Calculated properties

* Sn2SeSTe2, atomically thin sheet: PBEsol (remark: doubtful: it includes the strain energy of another functional's geometry) mixing energy relative to isostructural SnSeTe and SnSTe sheets 1.531 meV/atom